First-principles data

| compound | space group | method | volume [Å³ per atom] |
|---|---|---|---|
| Ca₂Rh₄IrB₄ | Fmmm, #69 | r2SCAN | 14 |
| GaSn₄Se₆ | Cc, #9 | r²SCAN+rVV10 | 30 |
| V₄Zn₂CN | P-3m1, #164 | r2SCAN | 12 |
| Ca₂HfZrO₆ | P2₁/c, #14 | r2SCAN | 13 |
| C₁₇H₁₅BrO | C2, #5 | r²SCAN+rVV10 | 10 |
| Cr₂Ni₉Sb | P4/mmm, #123 | r2SCAN | 12 |
| La₆MgSi₂ | Immm, #71 | r2SCAN | 32 |
| ZnBeS₂ | I-42d, #122 | r2SCAN | 17 |